1. 1L-PtSe<sub>2</sub> on polar 1L-Ga<sub>2</sub>Se<sub>3</sub> (α-In<sub>2</sub>Se<sub>3</sub> type), 1×1 PtSe<sub>2</sub> on the octahedral side of a 1×1 polar layer, the latter strained to match with its dipole pointing away from the interface: rev-vdW-DF2 (remark: not checked against measurements) calculated bandgap 0.59 eV
2. a-Ga-Zn-O (cation ratio Ga:Zn = 1:2), Zn atom (bonded to 4 O; 3.13 Å from the defect) at interstitial H (charge +1; as a hydroxyl; nearest metals Zn at 2.3 Å, Ga at 2.4 Å, Ga at 2.8 Å, Zn at 3.0 Å and Zn at 3.1 Å): DFT-r2SCAN (remark: such values missed their lab check; a learned potential made the glass; includes a lasting rearrangement of the glass) ⁶⁷Zn NQCC (C_Q) -22.8 MHz, EFG tensor asymmetry 0.89
3. magnesium- and hafnium-codoped wurtzite Al<sub>0.67</sub>Sc<sub>0.33</sub>N, with 4.17% and 4.17% of cation sites occupied, respectively, relaxed lattice parameters and positions (zero stress), one Al<sub>28</sub>Sc<sub>16</sub>Hf<sub>2</sub>Mg<sub>2</sub>N<sub>48</sub> SQS, no configurational averaging: DFT-HSE06 longitudinal acoustic velocity along c (open circuit) 8.13 km s⁻¹
4. Cl-terminated Si(100)-(2×1) (one Cl per dimer atom), C atom (in C2H4; bonded to 2 H and C, and to Si of the surface; one of 2 alike) of reacted C2H4 (inserted into a surface Si-Si bond), adsorbed at an areal density of 0.85/nm²: r2SCAN ΔSCF on r2SCAN+rVV10 geometries (remark: other products may be lower) C 1s core ionization energy (relative to the vacuum level of the surface with no adsorbate, calibrated using one experimental peak) 289.50 eV